Computed values

Formula & System & Theory & Remark & Result \\
\hline
gas-phase dissociation CH2SiMe3 → CH3Si(CH2)CH3 + CH3 & parent molecule: trimethylsilylmethyl radical & r²SCAN-D4//ωB97X-D3(BJ) & not checked against measurements & bond dissociation energy (BDE) at 0 K 2.28 eV \\
glassy InGaZnO$_4$ & O atom (bonded to 3 In and 1 Zn; 2.72 Å from the defect) at an O vacancy holding two H (charge +2; as one H on metal and a hydroxyl; the missing O was bonded to 3 In and 1 Ga; nearest metals In at 2.1 Å, In at 2.2 Å, Ga at 2.3 Å, In at 2.4 Å and Ga at 3.4 Å) & HSE06 on r²SCAN geometries & such values missed their lab check; a learned potential made the glass & oxygen-17 quadrupolar coupling C_Q 4.73 MHz \\
regular Si-Si bond near the nitrogen-incorporated SiO$_2$/Si(001) interface & 1.2 Å into the Si from interface 1, total charge 0, reaction: Si-Si + H2 → Si-H + H-Si & DFT (r2SCAN) & one path at one site in one model; not checked against measurements & energy of the initial state with respect to the neutral site plus free H$_2$ 0.03 eV; TS energy referenced to the separated reactants, neutral site and gas-phase H$_2$ 2.19 eV; energy of the final state with respect to the neutral site plus free H$_2$ 1.02 eV \\
Fe single atom + 21.8° 5/7 tilt GB (N-N bonds) in free-standing h-BN monolayer & adsorbed from above & r²SCAN+rVV10 & - & Q$_B$(Fe) 0.10 e; Hirshfeld spin moment of Fe 3.88 Bohr magnetons; total magnetization 4 Bohr magnetons; nearest-neighbour Fe–N distance 2.30 Å \\